First-principles data

Q: What does r2SCAN meta-GGA give for kesterite ZnCu₂GeSe₄?
A: The average Bader volume of Cu is 15.2 Å³, the average Bader volume of Zn is 14.6 Å³, the average Bader volume of Ge is 16.6 Å³ and the average Bader volume of Se is 28.1 Å³.